Calculated properties

an As vacancy with added NH near the interface of Al2O3 on cation-terminated In0.5Ga0.5As(001), 2.0 Å into the In0.5Ga0.5As from interface 1, the upper cation-terminated (001) face of In0.5Ga0.5As against Al2O3 by DFT (r2SCAN) (remark: one site in one model; this method missed its lab check) → r(N-H) at charge +1 1.028 Å, harmonic-approximation N-H stretch wavenumber ν̃ at q = +1 3349 cm⁻¹, anharmonic N–H stretch-mode frequency at charge state +1 3192 cm⁻¹, harmonic ν̃(N–D) for defect charge +1 2447 cm⁻¹, anharmonic N-D stretching frequency, charge state +1 2363 cm⁻¹